DFT results

K3Nb(O2)4 [I-42m] by r²SCAN -> refractive index for light polarized perpendicular to the c axis 1.631, refractive index for light polarized along the c axis 1.636
SrCaMo2O8 [I-4m2] by r²SCAN -> refractive index for light polarized perpendicular to the c axis 1.734, refractive index for light polarized along the c axis 1.824
K₂ZnBr₄ [No. 4] by r²SCAN -> refractive index for light polarized at θ = 28° from z and φ = 180° from x 1.671, refractive index for light polarized at θ = 62° from z and φ = 0° from x 1.673, refractive index for light polarized along the b axis 1.679
CaMgP₂Se₆ [No. 146] by r²SCAN -> refractive index for light polarized perpendicular to the c axis 2.510, refractive index for light polarized along the c axis 2.137
MgIn₂GeO₆ [No. 146] by r²SCAN -> refractive index for light polarized perpendicular to the c axis 2.010, refractive index for light polarized along the c axis 1.955
ordered BaHf₀.₅Zr₀.₅N₂ [No. 99] by r²SCAN -> refractive index for light polarized perpendicular to the c axis 2.562, refractive index for light polarized along the c axis 2.599
SrNbO2N [Ima2] by r²SCAN -> refractive index n_a (E ∥ a) 2.333, refractive index for light polarized along the b axis 2.460, refractive index for light polarized along the c axis 2.496
CuAl₃P₂Se₂ [No. 115] by r²SCAN -> refractive index for light polarized perpendicular to the c axis 2.656, refractive index for light polarized along the c axis 2.715
C₁₂H₆N₂O₄Pb [No. 31] by r²SCAN -> refractive index n_a (E ∥ a) 2.256, refractive index for light polarized along the b axis 1.647, refractive index for light polarized along the c axis 1.823
ordered Cd₀.₅Zn₀.₅Te [No. 115] by r²SCAN -> refractive index for light polarized perpendicular to the c axis 2.773, refractive index for light polarized along the c axis 2.781
CrO₃ [No. 40] by r2SCAN and r2SCAN+rVV10 -> refractive index n_a (E ∥ a) 2.277, refractive index for light polarized along the b axis 1.897, refractive index for light polarized along the c axis 1.826 [measured: CrO3 (Ama2): refractive index 1.722 (film, at 248 nm), refractive index 1.634 (film, at 193 nm)]
SrTaO₂N [No. 9] by r²SCAN -> refractive index for light polarized at θ = 55° from z and φ = 0° from x 2.279, refractive index for light polarized along the b axis 2.468, refractive index for light polarized along the c axis 2.639
Ca2La2MgTi3O12 [P1] by r²SCAN -> refractive index for light polarized at θ = 51° from z and φ = 70° from x 2.237, refractive index for light polarized at θ = 63° from z and φ = −176° from x 2.250, refractive index for light polarized at θ = 51° from z and φ = −61° from x 2.273
ordered Mg₀.₅Zn₀.₅Te [No. 31] by r2SCAN and r2SCAN+rVV10 -> refractive index n_a (E ∥ a) 2.495, refractive index for light polarized along the b axis 2.466, refractive index for light polarized along the c axis 2.516
ordered Ba₀.₅Sr₀.₅Al₂O₄ [No. 44] by r²SCAN -> refractive index n_a (E ∥ a) 1.692, refractive index for light polarized along the b axis 1.704, refractive index for light polarized along the c axis 1.687
La₂Bi₂Ti₃O₁₂ [No. 42] by r²SCAN -> refractive index n_a (E ∥ a) 2.408, refractive index for light polarized along the b axis 2.357, refractive index for light polarized along the c axis 2.414
MgBeTe₂ [No. 115] by r2SCAN and r2SCAN+rVV10 -> refractive index for light polarized perpendicular to the c axis 2.438, refractive index for light polarized along the c axis 2.431
Ag5ScF8 [C2] by r²SCAN -> refractive index for light polarized along the b axis 1.758, refractive index for light polarized at θ = 1° from z and φ = 0° from x 1.767, refractive index n_a (E ∥ a) 1.826
ordered MgTe₀.₈Se₀.₂ [No. 156] by r²SCAN -> refractive index for light polarized perpendicular to the c axis 2.196, refractive index for light polarized along the c axis 2.220
LaAgNb2O7 [I-4m2] by r²SCAN -> refractive index for light polarized perpendicular to the c axis 2.172, refractive index for light polarized along the c axis 2.184
SrCaMgSbAs [No. 36] by r²SCAN -> refractive index n_a (E ∥ a) 2.907, refractive index for light polarized along the b axis 2.898, refractive index for light polarized along the c axis 2.850
In₃AsTeSe₂ [No. 8] by r²SCAN -> refractive index for light polarized at θ = 26° from z and φ = 180° from x 2.862, refractive index for light polarized at θ = 64° from z and φ = 0° from x 2.890, refractive index for light polarized along the b axis 2.942
Al₂BiAs [No. 122] by r2SCAN and r2SCAN+rVV10 -> refractive index for light polarized perpendicular to the c axis 3.320, refractive index for light polarized along the c axis 3.335
Zn₄V₂O₉ [No. 4] by r²SCAN -> refractive index for light polarized at θ = 71° from z and φ = 180° from x 2.046, refractive index for light polarized along the b axis 2.056, refractive index for light polarized at θ = 19° from z and φ = 0° from x 2.094